Computed values

At the LAK level, Sr2WO5 (space group C2, No. 5) (remark: doubtful) shows an electron effective mass of 2.88 electron masses.